DD-RSH-CAM gives an O substitutional on F in rutile magnesium fluoride a closest oxygen–magnesium distance, charge state +1 of 2.15 Å, a distance of the O atom from the lattice site, charge +1 of 0.42 Å, a closest oxygen–magnesium distance, charge state 0 of 2.03 Å, a distance of the O atom from the lattice site, charge 0 of 0.02 Å, a closest oxygen–magnesium distance, charge state -1 of 1.85 Å and a distance of the O atom from the lattice site, charge -1 of 0.01 Å.